Calculated properties

According to RPBE on r²SCAN geometries, Ag_i diffusion in TiC (Fm-3m) (remark: not checked against measurements) has an E_m (3D) of 3.87 eV, a solution energy at the highest saddle point, relative to bulk Ag of 11.26 eV, a relative energy of the true interstitial configuration, referenced to the most stable configuration with the atom on a host site of 3.26 eV and an E_m for the direct interstitial mechanism, solute never residing on a host site of 0.86 eV. At the PBEsol level, the Ru adatom on RuAl(210) (CsCl-type, Al-terminated) (unreconstructed surface, lowest-energy termination) (remark: the same calculation in r2SCAN missed its lab check on pure metals' adatoms; its lowest form is Ru on Al's site plus Al adatom; a lower path may exist; uses lower magnetic states in which it wasn't relaxed) shows a migration barrier perpendicular to [001] of 2.35 eV, an activation energy for diffusion perpendicular to [001] (formation + migration), stoichiometric crystal at 300 °C of 3.53 eV and a migration energy perpendicular to [001] referenced to the lowest metastable state on the path of 2.00 eV. At the HSE06 level, P_i diffusion in zinc blende SiGe (an ordered alloy, path: the lowest for long-range travel, charge -1) (remark: not checked against measurements) shows an activation barrier for hopping of 0.70 eV. At the r2SCAN level, B_i diffusion in MnP-type NiSi (Pnma) (path: the lowest for long-range travel along one line) (remark: not checked against measurements) shows an activation barrier for hopping of 0.94 eV. According to PBEsol, Li on Al's site paired with one Al vacancy in LiAl (Fd-3m) (remark: the same calculation in r2SCAN missed its lab check on diffusion in compounds; its lowest form is Li vacancy plus 2 × Li on Al's site) has an activation barrier for hopping of 1.10 eV, a migration barrier relative to the lowest metastable state along the path of 0.95 eV and a transition-state energy referenced to the unreconstructed defect of 0.78 eV. At the DD-r²SCAN level, Ru_i diffusion in zinc blende InP (F-43m) (path: the lowest for long-range travel, charge 0) shows an activation barrier for hopping of 0.50 eV. According to optB86b-vdW on r²SCAN geometries, vacancy-assisted Ag migration in HfN (Fm-3m) (substituting for N, as a complex with a vacant N site) (remark: not checked against measurements; activation energies built on it missed their lab check) has an E_m (3D) of 3.30 eV and an energy of the highest solute–vacancy exchange transition state above the lowest-energy solute–vacancy pair of 3.02 eV. According to r2SCAN, vacancy-assisted Si migration in Ti2N (P42/mnm) (substituting for Ti, as a complex with a vacant Ti site) (remark: not checked against measurements; activation energies built on it missed their lab check) has an E_m (3D) of 2.26 eV and an energy of the highest solute–vacancy exchange transition state above the lowest-energy solute–vacancy pair of 2.18 eV. At the r2SCAN level, the Si adatom on Mo/Si-terminated A15 Mo3Si(100) (ideal cut, lowest-energy termination) (remark: this method missed its lab check on pure metals' adatoms) shows a diffusion barrier along the faster of two orthogonal surface directions of 0.58 eV, an activation energy of diffusion, formation plus migration (along the faster of two perpendicular surface axes, stoichiometric crystal at 300 °C) of 1.34 eV, a migration energy along the slower of two perpendicular surface directions of 0.58 eV and an activation energy of diffusion, formation plus migration (along the slower of two perpendicular surface axes, stoichiometric crystal at 300 °C) of 1.34 eV. According to r2SCAN, Ge migration by the interstitial mechanism in theta-Al2O3 (C2/m) (path: the lowest for long-range travel along one line, charge 0) (remark: not checked against measurements) has an activation barrier for hopping of 0.40 eV, a migration volume ΔV_m = ∂E_m/∂P of -1.4 Å^3, a ∂E_m/∂ε_biax in the (001) plane, tensile strain positive of -27 meV/% and a dE_m/dε (uniaxial stress ∥ [100], tensile ε > 0) of -42 meV/%. According to RPBE, diffusion of the Al vacancy along the coincidence interface of Al3Sc(111) with Si-terminated 3C-SiC(111) (surface cell ratio 4:13, misorientation 13.9°, ε1 = 4.1% and ε2 = 4.1% in SiC) (remark: the same calculation in r2SCAN missed its lab check; an idealized interface) has an activation energy for migration along [10-1] of 1.20 eV, an activation energy for migration along [-12-1] of 1.20 eV, a migration barrier along the easiest direction, referenced to bulk of 0.29 eV and a migration barrier in the easiest direction minus the bulk's, plus the segregation energy of -0.28 eV. According to r2SCAN, H migration by the interstitial mechanism in alpha-quartz SiO2 (P3221) (path: the lowest for long-range travel along one line, charge +1) (remark: not checked against measurements) has an activation barrier for hopping of 0.42 eV, a migration volume ΔV_m = ∂E_m/∂P of 2.1 Å^3, a ∂E_m/∂ε_biax in the (001) plane, tensile strain positive of -7 meV/%, a lowest (signed) strain coefficient of the migration energy among orientations, under uniaxial tension along [100] of -49 meV/% and a (∂E_m/∂ε)_max over orientations, uniaxial stress along [100], tension positive of 23 meV/%. According to r2SCAN, Si on Rh's site paired with one Rh vacancy in RhSi (Pnma) (remark: this method missed its lab check on diffusion in compounds; a lower path may exist) has a migration barrier along the a axis of 2.81 eV, an E_a for diffusion ∥ a, including the formation energy, stoichiometric material at 300 °C of 7.41 eV, a migration energy along a, referenced to the lowest-energy metastable state on the migration path of 2.72 eV, a migration barrier along b of 2.68 eV, an E_f + E_m for diffusion along [010], stoichiometric crystal at 300 °C of 7.28 eV and a diffusion barrier along [010] with the lowest metastable state along the pathway as the energy zero of 2.60 eV. At the HSE06 level, Co_i diffusion in A-type La2O3 (path: the lowest for long-range travel within one plane, charge 0) (remark: not checked against measurements) shows an activation barrier for hopping of 0.66 eV. According to HSE06, Cl_i diffusion in zinc blende AlAs (F-43m) (path: the lowest for long-range travel, charge +1) (remark: not checked against measurements) has an activation barrier for hopping of 1.27 eV, a migration volume ΔV_m = ∂E_m/∂P of 3.4 Å^3, a strain derivative of the migration barrier for biaxial strain in the (001) plane (tensile positive), minimum over orientations of -50 meV/%, a strain derivative of the migration barrier for biaxial strain in the (001) plane (tensile positive), maximum over orientations of 49 meV/%, a lowest (signed) strain coefficient of the migration energy among orientations, under uniaxial tension along [110] of -24 meV/% and a (∂E_m/∂ε)_max over orientations, uniaxial stress along [110], tension positive of 28 meV/%. According to optB86b-vdW on r²SCAN geometries, vacancy-assisted Cu migration in Zr (P63/mmc) (substituting for Zr, as a complex with a vacant Zr site) (remark: not checked against measurements) has an E_m in the (001) plane of 0.81 eV, an upper bound on the barrier to 3D long-range migration, E_m of 0.87 eV, an energy of the highest solute–vacancy exchange transition state above the lowest-energy solute–vacancy pair of 0.81 eV and a solute–vacancy binding energy (positive = attractive) of 0.07 eV.